{"formula": "GaP", "case": "substitutional oxygen impurity at the phosphorus site neighboring a substitutional cadmium impurity at the gallium site (O_P–Cd_Ga), lowest-energy configuration for each charge state", "xc": "HSE06", "remark": "not checked against measurements", "variation in defect formation energy with Fermi level at the top of the valence band, charge state -2, isotropic volume change of -1.5% [meV]": -41, "variation in defect formation energy with Fermi level at the top of the valence band, charge state -2, isotropic volume change of +1.5% [meV]": 30, "formation energy shift for q = -2 at EF = EV under -2% in-plane biaxial strain on (001), energetically preferred orientation [meV]": -476, "formation energy shift for q = -2 at EF = EV under +2% in-plane biaxial strain on (001), energetically preferred orientation [meV]": -351, "E_form(ε = -1%) − E_form(ε = 0), uniaxial σ ∥ [110], q = -2, EF = EV, lowest-energy orientation [meV]": -192, "E_form(ε = +1%) − E_form(ε = 0), uniaxial σ ∥ [110], q = -2, EF = EV, lowest-energy orientation [meV]": -124}
{"formula": "Fe/Hf(0001) (single adatom, B step, triangular microfacet)", "xc": "RPBE", "remark": "the same calculation in r2SCAN+rVV10 missed its lab check on barriers; the adatom is metastable, as it's lower once it enters or rearranges the surface; functionals disagree on its spin", "migration barrier on the upper terrace, by hopping [eV]": 0.105, "migration barrier along the step bottom, by hopping [eV]": 0.101, "step-descent barrier by hopping, from the upper step edge [eV]": 1.190, "ESB for a descending hop (descent transition state relative to terrace transition state) [eV]": 0.977, "exchange barrier for interlayer transport down the step, measured from the upper-edge site [eV]": 0.322, "step-edge (Ehrlich–Schwoebel) barrier for interlayer exchange, descent saddle minus terrace saddle [eV]": 0.109}
{"formula": "alpha-quartz SiO2", "sg": "P3221", "case": "Al on Si's site next to Ga on Si's site, in its lowest form at each charge", "xc": "HSE06", "remark": "not checked against measurements", "charge-state -1 relaxation volume, Fermi level pinned to the valence band edge [Å^3]": 19.1, "relaxation volume at charge -1, Fermi level at the bottom of the conduction band [Å^3]": 2.3}
{"formula": "m-ZrO₂", "case": "substitutional platinum impurity at the zirconium site (Pt_Zr), charge +1, spin 1/2, about C1 symmetry, nucleus: O with 1 Pt at 2.00 Å and 3 Zr at 2.18 to 2.34 Å, 3.93 Å from the atom with the most spin", "xc": "HSE06", "¹⁷O isotropic hyperfine coupling constant [MHz]": 1.67, "electron–nuclear dipolar coupling constant T for ¹⁷O (A∥ = A_iso + 2T) [MHz]": -4.91, "e²qQ/h for ¹⁷O [MHz]": -6.20, "electric field gradient asymmetry parameter": 0.21, "net unpaired spin inside the atomic Voronoi polyhedron [electrons]": 0.016, "Np↑ − Np↓ in the atom's PAW sphere [electrons]": 0.011}